First-principles data

Within PET-OMat-S (machine-learned potential), the Hf-Nb-Bi compound Hf2NbBi [P4/mmm] is found to have a shear modulus (Hill average) of 49.58 GPa, a Young's modulus (Hill average) of 129.8 GPa, an elastic constant C11 of 177.7 GPa, an elastic constant C12 of 102.4 GPa, an elastic constant C13 of 73.41 GPa and an elastic constant C33 of 171.0 GPa.
MgScNO [P4/mmm] was studied in r2SCANh, where its calculated band gap equals 1.97 eV.
Ba3GeSe5 [I4/mcm] was studied in r2SCAN, where its calculated smallest direct gap equals 1.272 eV.
the lanthanum platinum germanide LaPtGe3 [I4mm] was studied in MACE-MPA-0 (machine-learned potential), where its bulk modulus equals 96 GPa.
Within PET-OMat-S (machine-learned potential), ScNi4Ag [F-43m] is found to have a lowest optical phonon at the zone centre (negative if imaginary) of 120.8 cm⁻¹.
Within r2SCAN, the titanium palladium germanide TiPdGe [P-62m] is found to have a lowest optical phonon at the zone centre (negative if imaginary) of 80.51 cm⁻¹.
ordered CdS0.2Se0.8 [R3m] was studied in HSE06, where its volume equals 28.3 Å³/atom.
Within PBEsol, the lithium strontium silver phosphide LiSr2AgP2 [P-6m2] is found to have an energy of formation of -0.90 eV/atom.